1. amorphous In-Ga-Zn-O (In:Ga:Zn = 3:2:1), Zn atom (neighbours O at 1.98, 2.01, 2.09 and 2.28 Å; H at 1.74 Å; nearest metal Ga at 3.19 Å; 1.74 Å from the defect) at an O vacancy with one H 2.8 Å away (charge 0; as H on metal; the missing O was bonded to 1 In, 1 Ga and 2 Zn; the metals nearest to the vacant site are Ga at 2.0 Å, In at 2.0 Å, Zn at 2.2 Å, Zn at 2.5 Å and In at 3.6 Å): LAK on r2SCAN geometries (remark: a learned potential made the glass; it may ionize in a larger cell; this form is never the stable one in HSE06) net s spin on the atom (in its PAW sphere) -0.005 electrons, net p spin on the atom (in its PAW sphere) 0.000 electrons, net d spin on the atom (in its PAW sphere) 0.012 electrons
2. amorphous In-Ga-Zn-O (In:Ga:Zn = 3:1:2), O atom (neighbours Ga at 1.85 Å (which has 4 O), Zn at 2.00 Å (3 O), In at 2.05 Å (5 O), Zn at 2.42 Å (6 O); 2.78 Å from the defect) at an O vacancy (charge 0; the missing O was bonded to 1 In and 2 Zn; nearest metals Zn at 1.7 Å, Zn at 1.8 Å, In at 1.8 Å, In at 3.2 Å and Ga at 3.5 Å): r²SCAN (remark: not checked against measurements; a learned potential made the glass; with the core hole its sign may differ) initial-state O 1s binding-energy shift (relative to its element's mean in the defect-free film) 0.32 eV, initial-state O 1s binding-energy shift (relative to the same atom without the defect) 0.18 eV